Computed values

Calculations on NiFe2I6Br2 (P-3) with HSE06 yield a calculated smallest valence-to-conduction band separation at the same k-point of 2.15 eV and a calculated band gap including spin-orbit coupling of 1.48 eV.

With HSE06, we obtain for CsTlGeBr4 (I4mm) a calculated smallest valence-to-conduction band separation at the same k-point of 1.64 eV, a calculated band gap including spin-orbit coupling of 1.57 eV and a calculated SOC-corrected minimum direct gap of 1.57 eV.

Calculations on Sr5V2N6 (C2/c) with HSE06 yield a calculated smallest valence-to-conduction band separation at the same k-point of 1.31 eV and a calculated band gap including spin-orbit coupling of 1.20 eV.

Calculations on K2ZnGeF6 (R-3) with HSE06 yield a calculated smallest valence-to-conduction band separation at the same k-point of 5.52 eV and a calculated band gap including spin-orbit coupling of 4.84 eV.

With HSE06, we obtain for C15H16N2O4 (P-1) a calculated smallest valence-to-conduction band separation at the same k-point of 3.62 eV and a calculated band gap including spin-orbit coupling of 3.60 eV.

Calculations on AuTeO4 (P21/c) with HSE06 yield a calculated smallest valence-to-conduction band separation at the same k-point of 0.76 eV.

With HSE06, we obtain for Li4EuN2 (I4_1/amd) a calculated smallest valence-to-conduction band separation at the same k-point of 0.69 eV.

With r²SCAN+U, we obtain for CrZrF6 (I4/mmm) a calculated smallest valence-to-conduction band separation at the same k-point of 1.85 eV.

Calculations on Na2RuH6 (Cmcm) with HSE06 yield a calculated smallest valence-to-conduction band separation at the same k-point of 1.74 eV and a calculated band gap including spin-orbit coupling of 1.68 eV.

Calculations on Na2MgPuTe4 (P2/m) with r²SCAN+rVV10 yield a calculated smallest valence-to-conduction band separation at the same k-point of 0.53 eV and a calculated band gap including spin-orbit coupling of 0.40 eV.

Calculations on GeNb3(PO4)6 (R3) with HSE06 yield a calculated smallest valence-to-conduction band separation at the same k-point of 0.65 eV.

With r²SCAN+U, we obtain for KCr(CO3)2 (R-3) a calculated smallest valence-to-conduction band separation at the same k-point of 3.32 eV.

Calculations on MgScAlO4 (Imma) with HSE06 yield a calculated smallest valence-to-conduction band separation at the same k-point of 5.58 eV and a calculated band gap including spin-orbit coupling of 5.58 eV.

Calculations on Ba2SnAs2 (P2_1/c) with HSE06 yield a calculated smallest valence-to-conduction band separation at the same k-point of 0.85 eV, a calculated band gap including spin-orbit coupling of 0.81 eV and a calculated SOC-corrected minimum direct gap of 0.84 eV.

Calculations on C12H24B2F8GdNa5O21 (R32) with HSE06 yield a calculated smallest valence-to-conduction band separation at the same k-point of 6.99 eV.

With HSE06, we obtain for ScTaVO6 (P4_2nm) a calculated smallest valence-to-conduction band separation at the same k-point of 2.78 eV and a calculated band gap including spin-orbit coupling of 2.78 eV.